Computed values

With DFT-HSE06, we obtain for LiLu₂NbO₆ (P2₁/c) an effective mass of electrons of 1.26 m_e.
With DFT-r2SCAN, we obtain for scheelite-type YVO₄ (+2.4% biaxial strain in the (100) plane) (remark: doubtful) an effective mass of electrons of 3.05 m_e.
With vdW-DF3-opt1, we obtain for C₅Cl₂BrI₂N (P2₁/c) (remark: doubtful) an effective mass of electrons of 0.91 m_e.
Calculations on pyrite PtN₂ (-1.5% biaxial strain in the (111) plane, other dimensions held) with N12 (remark: doubtful) yield an effective mass of electrons of 0.76 m_e.
With DFT-PBEsol, we obtain for CaBeNH (P3m1) an effective mass of electrons of 0.59 m_e.
With DFT-r2SCAN, we obtain for Sn₄PbCdSe₆ (C2/m) an effective mass of electrons of 0.20 m_e.
Calculations on CsTaAs₂O₈ (C2/m) (+0.5% biaxial strain in the (010) plane) with DFT-HSE06 yield an effective mass of electrons of 1.06 m_e.
Calculations on Mg2Al2MnS6 (C2/m) with DFT-PBEsol yield an effective mass of electrons of 0.67 m_e.
Calculations on CaMg₅As₄ (P3̄m1) (-1% biaxial strain in the (0001) plane) with DFT-PBEsol yield an effective mass of electrons of 0.34 m_e.
With DFT (LDA), we obtain for zinc-blende Si₀.₅Ge₀.₅ (+1% uniaxial strain along [001]) an effective mass of electrons of 0.26 m_e.
With rev-vdW-DF2, we obtain for ordered Bi₂S₀.₅Te₂.₅ (Cm) (+0.75% shear strain between [010] and [001]) an effective mass of electrons of 0.14 m_e.
With DFT-PBEsol, we obtain for ordered Cd₀.₁₂₅Mg₀.₈₇₅S₀.₇₅Se₀.₂₅ (P3m1) an effective mass of electrons of 0.24 m_e.
Calculations on NaHSe (P21/m) (+2.25% shear strain between [001] and [010]) with TASK yield an effective mass of electrons of 0.73 m_e.
With DFT-PBEsol, we obtain for MgCu2TiO4 (I-4) (remark: doubtful: the gap is so narrow that the bands may be inverted) an effective mass of electrons of 0.50 m_e.
Calculations on Li3TaO4 (Pmn21) (at 5 GPa) with GLLB-SC yield an effective mass of electrons of 1.18 m_e.
With DFT-r2SCAN, we obtain for Li₄Nb₄SO₇ (Cm) (+2.25% biaxial strain in the (001) plane, other dimensions held) (remark: doubtful) an effective mass of electrons of 2.71 m_e.